hybrid DFT (HSE06) run on Pt8Sb (I4/mmm), neutral Sb-on-Pt antisite (next to 11 Pt and 1 Sb), 27-atom cell finished: DOS near EF (about ±0.4 eV) = 0.602 states/eV per atom
DD-r2SCANH run on Cd₃Mg₃S₄Te₂ (P3m1, No. 156), point defect v(Cd)⁰ (next to 1 S and 3 Te), 48-atom simulation cell (remark: doubtful: the moment doesn't fit the electron count, so bands are partly filled on this k-mesh) finished: calculated widest gap in the density of states around EF = 0.734 eV, calculated E_gap (HOMO-LUMO) = 0.000 eV, total magnetization of the cell = 1 μB, largest atomic spin magnetic moment = 0.204 μB
DFT (PBEsol) run on RuBa₃N₃ (P6₃/m, No. 176), point defect Nᵢ⁰, 28-atom simulation cell finished: DOS near EF (about ±0.4 eV) = 0.640 states/eV per atom
DFT (r2SCAN) run on Ba2Pt (R-3m) finished: DOS near EF (about ±0.2 eV) = 0.506 states/eV per atom, ⟨vF⟩ = 4.537 10⁵ m/s
DFT (PBEsol) run on SrSiV2O8 (P-3), (10-10) surface, 9.2 Å film finished: surface energy γ = 0.7 J m-2
DFT (r2SCAN) run on FeSi2 (Cmce), Au substituting for Fe (site 2 of 2), 1 in 8 finished: total magnetization of the cell = 3 μB, largest atomic spin magnetic moment = 0.821 μB
DFT (r2SCAN) run on ReZnF₆ (R-3, No. 148) finished: calculated energy band gap = 2.4 eV
optB88-vdW run on InRuZr₆ (R-3, No. 148), (10-10) surface, t_film = 11.7 Å finished: work function = 3.8 eV